Formula  Symmetry  System  Functional  Remark  Result
Al–CH3CH(CH2)CH3 bond scission in Al(CH3CH(CH2)CH3)2Cl* yielding Al(CH3CH(CH2)CH3)Cl* and CH3CH(CH2)CH3* on the Al/Rh-terminated RhAl(110) slab  -  -  optB88-vdW//rev-vdW-DF2  the same calculation in rev-vdW-DF2 missed its lab check  energy of the activated complex relative to the reactant in the gas phase -1.65 eV
nickel monosilicide  Pnma  randomly placed Ni atoms on Si sites, 6.2 defects per 100 lattice sites, i.e. 12% of the Si sublattice, static lattice, directionally averaged  LDA + Kubo-Greenwood on PBEsol geometries  not checked against measurements; many defects may have changed form on relaxing; a cell changed shape, which a film might not allow; not fully relaxed  electrical resistivity in the T → 0 limit 88.4 uOhm cm; specific residual resistivity of the defects ρ0/c 14 μΩ cm per % of sites
amorphous In-Ga-Zn-O (In:Ga:Zn = 1:1:4)  -  O atom (bonded to 1 In and 3 Zn; 3.13 Å from the defect) at an O vacancy holding one H (charge -1; as H on metal; the missing O was bonded to 1 In and 3 Zn; nearest metals Ga at 1.5 Å, In at 1.8 Å, Zn at 2.5 Å, Zn at 2.6 Å and Zn at 3.3 Å)  DFT-r2SCAN  not checked against measurements; a learned potential made the glass; metals trap two of the electrons, and in HSE06 such forms are almost never as stable as charge +1; without the cell's charged background, about 0.2 eV higher per unit of positive charge; with the core hole its sign may differ  O 1s XPS binding energy shift (initial-state approximation) referenced to the mean of all O sites in the defect-free film 0.09 eV; O 1s BE shift (initial state only, same atom, defective minus pristine) 0.03 eV
coherently strained Al on W(110)  -  3-monolayer film  r2SCAN+rVV10  -  work function, φ 4.05 eV; minimum interatomic distance between the first monolayer and substrate W 2.66 angstrom; Bader partial charge per atom in the first layer 0.67 e; top-layer spin magnetic moment per atom (Hirshfeld, absolute value) 0.00 Bohr magnetons
atomic S adsorbed on TiN(111), with a full layer of NH in the places of the next N  -  coverage 1.08 per nm²  r2SCAN+rVV10  an idealized termination; a bond of the surface opens  shortest bond from adsorbate S to surface Ti 2.13 angstrom
amorphous SiO2 with 4.1 OH per nm²  -  reaction [C2H3O2]* + AlMe3 → Me* + [C2H3O2]AlMe2 (AlMe3 = trimethylaluminium) at a full inhibitor layer of acetic acid (bound by AcOH + OH* → C2H3O2* + H2O; 3.4 per nm²), less one molecule per cell,, 1.45 nm² cell, gas at 10 Pa  transition-state theory on r2SCAN+rVV10  not checked against measurements; from a constrained structure, not a true saddle; one patch of a glass that a learned potential made; the slab has a lower form; with estimated vibrations  log10(net TOF / s⁻¹) at 150 °C, without competing reactions -1.7; log10(net TOF / s⁻¹) at 250 °C, without competing reactions -1.5; log10(net TOF / s⁻¹) at 350 °C, without competing reactions -1.5
gaseous Zn(CF3)2  -  name: bis(trifluoromethyl)zinc  binary-encounter-Bethe (BEB) theory on Hartree-Fock orbitals with an ωB97M-V threshold  not checked against measurements  electron-impact total ionization cross section (TICS) at 100 eV 10.6 Å²; electron-impact total ionization cross section (TICS) at 200 eV 10.2 Å²; electron-impact total ionization cross section (TICS) at 500 eV 7.09 Å²; electron-impact total ionization cross section (TICS) at 1000 eV 4.64 Å²
180° domain wall of (100) orientation in HfO2 in its polar orthorhombic Pca2_1 structure  -  with the tetragonal pattern reversed and the polar layers shifted by half a cell  r2SCAN+rVV10  -  mean bond length dav of Hf away from the domain wall 2.143 angstrom; mean bond length of Hf at the wall 2.175 angstrom; average Hf bond length at the saddle point of domain-wall motion 2.175 angstrom